Computed values

(1 1 0)-oriented MgRuIn₂ surface [#63], 9.7 Å film | DFT (r2SCAN) | surface formation energy 1.23 J m⁻²
Al2AsSb [C2/m], Se substituting for Sb, 1 in 18 | DFT-PBEsol (remark: doubtful) | ΔE_sub -1.28 eV
Al₂WO₆ [#162] | DFT-PBEsol (remark: without LO-TO splitting) | highest phonon wavenumber at q = 0 (without LO–TO splitting) 862 1/cm
TiNbO4 [Cm], N substituting for O (site 7 of 9), 8.33% N | DFT-PBEsol (remark: doubtful: the result may have an error that comes from the set-up or the analysis) | mean density of states in a window of roughly ±0.4 eV centred on EF 0.469 states/eV per atom
Ir2Rh3 [P-1], neutral Rh vacancy (site 3 of 3), 30-atom cell, Rh-rich | PET-OMat-S (machine-learned potential) | formation energy 1.79 eV
Cr₄VTe₈ [#164], Cd substituting for Cr (Cd_Cr) (8-fold site), 1 in 8 | hybrid DFT (HSE06) | ΔE_sub 0.66 eV
GdPtP [P-6m2], (11-20) surface, 6.2 Å film | hybrid DFT (HSE06) | magnetic moment per atom 2.36 Bohr magnetons per atom
PtPd₄Ni₄ [#139] | DFT-PBEsol (remark: without LO-TO splitting) | highest phonon wavenumber at q = 0 (without LO–TO splitting) 234 1/cm
Zr₅Pb₃P [#193], neutral Zr-site vacancy (VZr) (8-fold site), 36-atom cell, from the pure elements | BEEF-vdW (remark: doubtful: it includes the strain energy of another functional's geometry) | formation energy 1.70 eV
Sn₃Pt₂S₈Se₂ [#156] | HSE06+D3(BJ) | theoretical widest DOS gap near the Fermi level EF 1.086 eV | theoretical energy of the lowest unoccupied state relative to the highest occupied state 1.086 eV
LaAuS2 [C2/m], (010) surface, 11.5 Å film | hybrid DFT (HSE06) | theoretical bandgap energy 2.42 eV
RhPd₃Te₆ [#146], neutral Te-site vacancy (VTe) (site 1 of 2), 30-atom cell | DFT-PBEsol | average outward movement of the atoms coordinating the defect site 0.056 Å | max. displacement of host atoms 0.175 Å
(1 0 0)-oriented YTe₂ surface [#129], 11.0 Å film | r2SCAN+SOC (remark: doubtful) | mean density of states in a window of roughly ±0.2 eV centred on EF 0.406 states/eV per atom
Hf3Zr3CN3 [Cm], V substituting for Hf (next to 3 N), 1 in 9 | r2SCAN+SOC | mean density of states in a window of roughly ±0.4 eV centred on EF 0.447 states/eV per atom
CaAu₈Al₄ [#12], neutral Al-site vacancy (VAl), 26-atom cell | hybrid DFT (HSE06) | mean density of states in a window of roughly ±0.4 eV centred on EF 0.295 states/eV per atom
(1 0 0)-oriented MgSnP surface [#129], 8.8 Å film | DFT-PBEsol | surface formation energy 0.53 J m⁻²